Calculated properties

With HSE06, we obtain for a vacancy on the O sublattice in wurtzite zinc(II) oxide (space group P6₃mc, no. 186) (charge +1, spin 1/2, about C3v symmetry, nucleus: Zn with 3 O at 1.92 Å, 3.41 Å from the atom with the most spin) (remark: this charge is never the stable one; the isotropic part lacks core polarization) a principal ⁶⁷Zn hyperfine value (smallest in size) of 34.5 MHz, a principal ⁶⁷Zn hyperfine value (middle in size) of 34.5 MHz and a principal ⁶⁷Zn hyperfine value (largest in size) of 48.6 MHz. With HSE06, we obtain for a Zn–Zn defect pair (Zn_Ga–Zn_Ga) in InGaZnO₄ (IGZO) (space group P2/m, no. 10) (Ga and Zn ordered in rows, charge +1, spin 3/2, about Cs symmetry, nucleus: Zn with 4 O at 1.95 to 2.00 Å, part of the defect, 2.52 Å from the atom with the most spin) (remark: the isotropic part lacks core polarization) a principal ⁶⁷Zn hyperfine value (smallest in size) of -6.53 MHz, a principal ⁶⁷Zn hyperfine value (middle in size) of -8.39 MHz and a principal ⁶⁷Zn hyperfine value (largest in size) of -8.49 MHz.